Mo3WN2 in #25, uniaxially strained by +2% along [001], zero transverse strain / HSE06 / electronic DOS in a window of about ±0.2 eV centered on the Fermi energy 0.290 states/eV per atom / strain energy per atom 8.970 meV per atom / uniaxial stress (tension positive) 11.67 GPa
ScMnCo4 in F-43m / LDA+U+SOC / electronic DOS in a window of about ±0.2 eV centered on the Fermi energy 1.389 states/eV per atom / largest local spin magnetic moment μ_spin 3.292 μ_B / maximum on-site orbital magnetic moment (absolute value) 0.074 μ_B
SrHfPt in #129 / LAK / electronic DOS in a window of about ±0.2 eV centered on the Fermi energy 0.912 states/eV per atom
Mo3Co in Cmmm / LDA / electronic DOS in a window of about ±0.2 eV centered on the Fermi energy 0.716 states/eV per atom / Fermi-surface average of v_F 4.377 10⁵ m/s
PtAuAg2 in #160 / HSEsol / electronic DOS in a window of about ±0.2 eV centered on the Fermi energy 0.262 states/eV per atom / Fermi-surface average of v_F 11.83 10⁵ m/s
CaCu2As2 in P-3m1 / HSE06 / electronic DOS in a window of about ±0.2 eV centered on the Fermi energy 0.438 states/eV per atom
NiIn2 in #140, keeping the IrIn2 lattice / PBEsol / electronic DOS in a window of about ±0.2 eV centered on the Fermi energy 0.483 states/eV per atom
SrCaAu2Al2 in #164, keeping the SrCaAu2Ga2 lattice / PBEsol / electronic DOS in a window of about ±0.2 eV centered on the Fermi energy 0.636 states/eV per atom / direction-averaged ω_p 4.754 eV / bare in-plane plasma frequency ω_p,ab 5.242 eV / ħω_p,c 3.583 eV / directionally averaged resistivity–mean free path product 13.14 10⁻¹⁶ Ω m² / in-plane ρλ product 11.14 10⁻¹⁶ Ω m²
W2MoGeC4 in #156, -1% (11-20) biaxial strain / AM05 / electronic DOS in a window of about ±0.2 eV centered on the Fermi energy 0.527 states/eV per atom
Hf2WAl3 in R-3m, -1.5% uniaxial strain along [0001] / LDA (VWN) / electronic DOS in a window of about ±0.2 eV centered on the Fermi energy 0.668 states/eV per atom
La2Ag2Al in Immm, on the lattice of Ca2Ag2Al / PBEsol+SOC / electronic DOS in a window of about ±0.2 eV centered on the Fermi energy 1.015 states/eV per atom
HfWNb2C4 in #47 / optB88-vdW / electronic DOS in a window of about ±0.2 eV centered on the Fermi energy 0.344 states/eV per atom
Zr2PdAl3 in #166 / LDA / electronic DOS in a window of about ±0.2 eV centered on the Fermi energy 1.008 states/eV per atom
TaWV2C4 in #156 / PBEsol / electronic DOS in a window of about ±0.2 eV centered on the Fermi energy 0.795 states/eV per atom / Hill-averaged shear modulus G_H 155.6 GPa / Young's modulus E in the Hill approximation 402.4 GPa / C11 551.6 GPa / C12 192.9 GPa / C13 172.6 GPa
Ga3AlN2As2 in R3m / r2SCAN+rVV10 / electronic DOS in a window of about ±0.2 eV centered on the Fermi energy 0.108 states/eV per atom
BaAg2GaGe in I-4m2 / MS-PBEl / electronic DOS in a window of about ±0.2 eV centered on the Fermi energy 0.511 states/eV per atom
half-Heusler MgPtSb in F-43m, +0.5% biaxial strain in the (110) plane / PBEsol / electronic DOS in a window of about ±0.2 eV centered on the Fermi energy 0.415 states/eV per atom / Fermi-surface average of v_F 7.937 10⁵ m/s / strain energy per atom 0.484 meV per atom / mean in-plane normal stress in the tension-positive convention 0.725 GPa
Ta3Cr in #123, +2% (100) biaxial strain, out-of-plane dimension fixed / HSE06 / electronic DOS in a window of about ±0.2 eV centered on the Fermi energy 0.873 states/eV per atom / Fermi-surface average of v_F 4.618 10⁵ m/s / strain energy per atom 18.19 meV per atom / mean in-plane normal stress in the tension-positive convention 8.604 GPa
ScCdNi4 in #216, keeping the ScMnNi4 lattice / r2SCAN+rVV10 / electronic DOS in a window of about ±0.2 eV centered on the Fermi energy 0.590 states/eV per atom
HfPdNi2Ge2 in P4mm, +3% biaxial strain in the (001) plane, other dimensions held / HISS+SOC / electronic DOS in a window of about ±0.2 eV centered on the Fermi energy 0.597 states/eV per atom
Ni3Sn4 in C2/m / BLYP / electronic DOS in a window of about ±0.2 eV centered on the Fermi energy 0.426 states/eV per atom
rhombohedral LaCuO3, +2.4% uniaxial strain parallel to [0001] / AM05 / electronic DOS in a window of about ±0.2 eV centered on the Fermi energy 0.278 states/eV per atom
Nb2MoRh in #225 / MS2 / electronic DOS in a window of about ±0.2 eV centered on the Fermi energy 1.068 states/eV per atom / Fermi-surface average of v_F 3.457 10⁵ m/s
Sr2PdCuAs2 in #187 / BLYP / electronic DOS in a window of about ±0.2 eV centered on the Fermi energy 0.347 states/eV per atom
WMoRu2 in P4/mmm / SOGGA / electronic DOS in a window of about ±0.2 eV centered on the Fermi energy 0.999 states/eV per atom / Fermi-surface average of v_F 5.284 10⁵ m/s / Hill-averaged shear modulus G_H 135.3 GPa / Young's modulus E in the Hill approximation 356.4 GPa / C11 558.9 GPa / C12 141.9 GPa
Ti3Co2In3 in #189 / PBEsol / electronic DOS in a window of about ±0.2 eV centered on the Fermi energy 0.559 states/eV per atom / Hill-averaged shear modulus G_H 69.88 GPa / Young's modulus E in the Hill approximation 179.0 GPa / C11 236.9 GPa / C12 100.8 GPa / C13 86.14 GPa
CdSnSeTe in #166 / AM05+U+SOC / electronic DOS in a window of about ±0.2 eV centered on the Fermi energy 0.128 states/eV per atom
Zr6AlSn in #123 / SCAN / electronic DOS in a window of about ±0.2 eV centered on the Fermi energy 0.819 states/eV per atom
CaPd5Si in P4/mmm / r²SCAN / electronic DOS in a window of about ±0.2 eV centered on the Fermi energy 0.248 states/eV per atom
SbO2At in #63, +2% (001) biaxial strain, out-of-plane dimension fixed / HSE06+D3(BJ) (remark: doubtful) / electronic DOS in a window of about ±0.2 eV centered on the Fermi energy 0.189 states/eV per atom
Sr3AuN in #221 / PBEsol / electronic DOS in a window of about ±0.2 eV centered on the Fermi energy 0.533 states/eV per atom / Hill-averaged shear modulus G_H 26.90 GPa / Young's modulus E in the Hill approximation 67.47 GPa / C11 96.24 GPa / C12 20.49 GPa / C44 21.34 GPa
L12 TiPt3, keeping the HfPt3 lattice / r2SCAN+SOC / electronic DOS in a window of about ±0.2 eV centered on the Fermi energy 0.368 states/eV per atom